| Crystal | Case | Functional | Remark | ⁷¹Ga quadrupole coupling constant (C_Q) [MHz] | ηQ |
|---|---|---|---|---|---|
| amorphous InGaZnO4 with a low mass density of 5.24 g cm⁻³ | Ga atom (neighbours O at 1.81, 1.83 and 1.85 Å; H at 1.64 Å; nearest metal Zn at 2.74 Å; 1.64 Å from the defect) at an O vacancy holding one H (charge -1; as H on metal; the missing O was bonded to 2 Ga and 1 Zn; nearest metals Ga at 1.8 Å, Ga at 1.9 Å, Zn at 2.4 Å, Zn at 3.1 Å and Zn at 3.3 Å) | r2SCAN | such values missed their lab check; a learned potential made the glass; metals trap two of the electrons, and in HSE06 such forms are almost never as stable as charge +1 | -9.1 | 0.32 |